- RaSr2Cd6As6 (space group P-31m): GGA-PBEsol mixing energy relative to RaCd2As2 and SrCd2As2 in the P-3m1 structure 10.63 meV atom⁻¹